{"formula": "SnGe₂O₆", "sg": "C2", "case": "+2.4% biaxial strain in the (001) plane, other dimensions held", "xc": "r²SCAN", "harmonic mean of the directional hole effective masses [m_0]": 4.496}
{"formula": "ordered Sn₀.₅Ge₀.₅Se₂", "sg": "I4̄", "xc": "GGA-PBE", "harmonic mean of the directional hole effective masses [m_0]": 0.497}
{"formula": "ZrP₂S₆", "sg": "Fdd2", "case": "+1.2% biaxial strain in the (100) plane", "xc": "GGA-PBE", "harmonic mean of the directional hole effective masses [m_0]": 1.523}
{"formula": "ScGaO₃", "sg": "C2/m", "xc": "GGA-PBEsol", "remark": "doubtful", "harmonic mean of the directional hole effective masses [m_0]": 1.329}
{"formula": "Cs₂Pb₂Cl₃I₃", "sg": "Pmm2", "case": "at 1.5 GPa", "xc": "GGA-PBEsol", "harmonic mean of the directional hole effective masses [m_0]": 0.233}
{"formula": "HfTiO4", "sg": "P21/m", "case": "on the lattice of HfZrO4", "xc": "GGA-PBE", "harmonic mean of the directional hole effective masses [m_0]": 1.491}
{"formula": "ZrSn₃S₈", "sg": "R3̄m", "xc": "GGA-PBEsol", "harmonic mean of the directional hole effective masses [m_0]": 0.956, "Voigt–Reuss–Hill shear modulus [GPa]": 24.39, "Young's modulus (Voigt–Reuss–Hill average) [GPa]": 60.84, "C11 [GPa]": 76.71, "C12 [GPa]": 22.80}
{"formula": "ordered Cd₀.₅Hg₀.₅Br₂", "sg": "P4̄m2", "xc": "PW91", "harmonic mean of the directional hole effective masses [m_0]": 0.758}